{"compound": "Ca4BaTe5 (100) surface", "space_group": "C2/m", "system": "13.1 Å film", "method": "hybrid DFT (HSE06)", "ionization potential [eV]": 5.42}
{"compound": "strontium metatantalate (010) surface", "space_group": "C2/m", "system": "3.9 Å film", "method": "DFT-PBEsol", "ionization potential [eV]": 7.11}
{"compound": "GaInAs2", "system": "(110) slab, about 8 Å thick", "method": "DFT-PBEsol", "ionization potential [eV]": 4.96}
{"compound": "InCa4Sb (101) surface", "space_group": "P4/mmm", "system": "8.6 Å film", "method": "hybrid DFT (HSE06)", "remark": "doubtful: this k-mesh is coarse for a metal", "ionization potential [eV]": 2.56}
{"compound": "antifluorite potassium polonide (111) surface", "system": "9.6 Å film", "method": "DFT-PBEsol", "ionization potential [eV]": 3.55}
{"compound": "TiS2I2", "space_group": "P-1", "system": "nanosheet, 1 layer", "method": "vdW-DF-C09", "ionization potential [eV]": 5.74}
{"compound": "HfCu2Se2Te (110) surface", "space_group": "C2/m", "system": "3.8 Å film", "method": "optB88-vdW", "ionization potential [eV]": 5.64}
{"compound": "sodium bifluoride (001) surface", "space_group": "Pnnm", "system": "6.9 Å film", "method": "hybrid DFT (HSE06)", "ionization potential [eV]": 9.89}
{"compound": "CaSnF6", "space_group": "Fm-3m", "system": "(001) surface, 12.7 Å film", "method": "MS2", "ionization potential [eV]": 9.45}
{"compound": "Li2TeI6", "space_group": "R-3", "system": "sheet, 1 layer", "method": "HSE12s", "ionization potential [eV]": 6.95}
{"compound": "PbLi2Na2Sb2", "system": "(10-11) slab, about 8 Å thick (on the ordered crystal's own axes), with In for the outermost Li", "method": "hybrid DFT (HSE06)", "ionization potential [eV]": 4.40}
{"compound": "hexagonal YH3O3 (0001) surface", "space_group": "P63/m", "system": "5.2 Å film", "method": "vdW-DF-cx", "ionization potential [eV]": 5.50}
{"compound": "AgRbH2Br4 (010) surface", "space_group": "I222", "system": "12.1 Å film", "method": "TASK", "ionization potential [eV]": 6.19}
{"compound": "AgSbTe2", "space_group": "C2/m", "system": "(010) surface, 8.6 Å film", "method": "revTPSS", "ionization potential [eV]": 4.19}
{"compound": "Pb2Sn2SSe3", "space_group": "P4mm", "system": "(110) surface, 6.0 Å film", "method": "DFT-PBEsol", "ionization potential [eV]": 4.15}
{"compound": "Ga2InN2As (11-20) surface", "space_group": "P3m1", "system": "3.6 Å film", "method": "DFT (r2SCAN)", "ionization potential [eV]": 5.63}
{"compound": "In2Cs2As2O (010) surface", "space_group": "C2/m", "system": "10.8 Å film", "method": "hybrid DFT (HSE06)", "ionization potential [eV]": 4.11}
{"compound": "ReLi5N4 (010) surface", "space_group": "Pmmn", "system": "10.0 Å film", "method": "MS-PBEl", "ionization potential [eV]": 3.97}
{"compound": "AlGaSrSe4 (100) surface", "space_group": "P4/nbm", "system": "15.3 Å film", "method": "HISS", "ionization potential [eV]": 7.04}
{"compound": "GaCaLiN2 (010) surface", "space_group": "P21/c", "system": "13.8 Å film", "method": "MS1", "ionization potential [eV]": 3.87}
{"compound": "NiRuTa2Si2 (11-20) surface", "space_group": "R3m", "system": "8.1 Å film", "method": "DFT-PBEsol", "ionization potential [eV]": 4.21}
{"compound": "TlCs2As (010) surface", "space_group": "P21/m", "system": "9.9 Å film", "method": "PBEsol+D3(BJ)", "ionization potential [eV]": 2.39}
{"compound": "InSb2Se (010) surface", "space_group": "P-1", "system": "20.9 Å film", "method": "DFT-PBEsol", "remark": "doubtful: the cells may differ in a second way, such as a distortion that only some of them made, so their differences needn't come from the stated change", "ionization potential [eV]": 4.68}
{"compound": "gadolinium niobate (001) surface", "space_group": "I41/a", "system": "11.0 Å film", "method": "hybrid DFT (HSE06)", "ionization potential [eV]": 8.19}
{"compound": "Rb4CsF5 (100) surface", "space_group": "C2/m", "system": "11.6 Å film", "method": "DFT-PBEsol", "ionization potential [eV]": 5.16}
{"compound": "AlGaSb2 (100) surface", "space_group": "Pmn21", "system": "8.7 Å film", "method": "DFT (r2SCAN)", "ionization potential [eV]": 5.16}
{"compound": "CdMg2O3 (010) surface", "space_group": "Cc", "system": "15.1 Å film", "method": "DFT (r2SCAN)", "ionization potential [eV]": 5.65}
{"compound": "lanthanum tantalate (001) surface", "space_group": "I41/a", "system": "5.7 Å film", "method": "DFT-PBEsol", "ionization potential [eV]": 6.69}
{"compound": "OsCrKO6 (11-20) surface", "space_group": "P312", "system": "5.1 Å film", "method": "DFT-PBEsol", "remark": "not the ground state", "ionization potential [eV]": 5.74}
{"compound": "molybdenum ditelluride", "space_group": "P-6m2", "system": "nanosheet, 1 layer", "observed": "MoTe2 (P63/mmc): ionisation energy = 4.9 eV ((0001) face, photoemission)", "method": "revTPSS", "ionization potential [eV]": 4.99}
{"compound": "In4P3As", "space_group": "P3m1", "system": "(11-20) surface, 8.4 Å film", "method": "r²SCAN+D3(BJ)-ATM", "ionization potential [eV]": 5.53}
{"compound": "TaMg2N3", "system": "(100) slab, about 10 Å thick ({11-20} on the underlying hexagonal axes), with Cd for the outermost Mg", "method": "DFT (LDA)", "ionization potential [eV]": 5.47}